| Compound | Space group | System | Theory | Static dielectric constant |
|---|---|---|---|---|
| MgCa2F6 | P-31m, No. 162 | [0001] axis strained uniaxially by +3% | PBEsol | 7 |